DFT-HSE06 run on monoclinic gallium oxide, Cr_Ga, octahedral Ga site, charge state +1, 2 unpaired electrons (remark: its small supercell probably lowers the symmetry) finished: interatomic distance r(Cr–O) to the 4th closest O atom = 1.96 Å, bond-stretching force constant k between Cr and its 4th closest O atom = 3.6 eV/Å², interatomic distance r(Cr–O) to the 5th closest O atom = 2.02 Å, bond-stretching force constant k between Cr and its 5th closest O atom = 3.1 eV/Å², interatomic distance r(Cr–O) to the 6th closest O atom = 2.02 Å, bond-stretching force constant k between Cr and its 6th closest O atom = 2.6 eV/Å²